Computed values

r2SCAN meta-GGA predicts that an O atom (bonded to 2 In and 1 Ga at 1.86 to 2.14 Å) in amorphous InGaZnO₄ (quenched structure 8, no defects) (remark: such values missed their lab check; a learned potential made the glass) has a quadrupole coupling C_Q of ¹⁷O of 4.35 MHz and a field-gradient asymmetry η of 0.32.